When CsCl-type SiRu [Pm-3m] (+1.6% biaxial strain in the (001) plane, other dimensions held) is calculated with PBEsol, the frequency of the lowest Γ-point optical mode (negative values denote imaginary frequencies) is 209.7 1/cm.
When Na2 Nb1 O6 Ta1 [R3] (+1.5% biaxial strain in the (0001) plane) is calculated with PET-OMat-S (machine-learned potential), the frequency of the lowest Γ-point optical mode (negative values denote imaginary frequencies) is 132.4 1/cm.
We ran PBE on Cu2 Ga1 In1 O4 [P3̄m1] (+0.8% biaxial strain in the (10-10) plane) and found that its frequency of the lowest Γ-point optical mode (negative values denote imaginary frequencies) is 46.16 1/cm.
We ran PBE+D3(BJ) on Pt1 Se4 Zr1 [P2/c] and found that its frequency of the lowest Γ-point optical mode (negative values denote imaginary frequencies) is -55.48 1/cm.
When In4 S1 Se1 Te2 [P3m1] (-3% biaxial strain in the (0001) plane, other dimensions held) is calculated with PBE+D3(BJ), the frequency of the lowest Γ-point optical mode (negative values denote imaginary frequencies) is 20.75 1/cm.
When Cd2 Se1 Te1 [P4̄m2] is calculated with PBEsol, the frequency of the lowest Γ-point optical mode (negative values denote imaginary frequencies) is 37.42 1/cm.
We ran MACE-MPA-0 (machine-learned potential) on MgSnZn2O4 [P3m1] and found that its frequency of the lowest Γ-point optical mode (negative values denote imaginary frequencies) is 33.80 1/cm.
We ran PET-OMat-S+D3(BJ) (machine-learned potential) on In2 S1 Se1 [P6₃mc] and found that its frequency of the lowest Γ-point optical mode (negative values denote imaginary frequencies) is 18.59 1/cm.
We ran LDA on Se6 Ti1 Zr2 [R3̄] and found that its frequency of the lowest Γ-point optical mode (negative values denote imaginary frequencies) is 71.24 1/cm.
When L12 TiAl₃ is calculated with PBE, the frequency of the lowest Γ-point optical mode (negative values denote imaginary frequencies) is 252.9 1/cm.
When Sc1 Y1 [P6̄m2] (-1.2% biaxial strain in the (0001) plane) is calculated with PBEsol, the frequency of the lowest Γ-point optical mode (negative values denote imaginary frequencies) is 110.2 1/cm.
When GaAlN2 [P3m1] (-2.4% biaxial strain in the (0001) plane, other dimensions held) is calculated with PBE, the frequency of the lowest Γ-point optical mode (negative values denote imaginary frequencies) is 176.4 1/cm.
We ran r2SCAN on a sheet of TiSnSSe3 (+2% uniaxial strain along a shortest lattice vector) and found that its frequency of the lowest Γ-point optical mode (negative values denote imaginary frequencies) is -119.9 1/cm.
We ran SevenNet-l3i5 (machine-learned potential) on Lu1 Nb1 O4 [P4̄m2] and found that its frequency of the lowest Γ-point optical mode (negative values denote imaginary frequencies) is -188.6 1/cm.
We ran PET-OMAD-S (machine-learned potential) on Ca1 Ga1 Ge1 H1 [P3m1] (+2% biaxial strain in the (0001) plane, other dimensions held) and found that its frequency of the lowest Γ-point optical mode (negative values denote imaginary frequencies) is 131.6 1/cm.
We ran PET-OMAD-S (machine-learned potential) on Pb1 Se1 Sn1 Te1 [R3m] and found that its frequency of the lowest Γ-point optical mode (negative values denote imaginary frequencies) is 39.27 1/cm.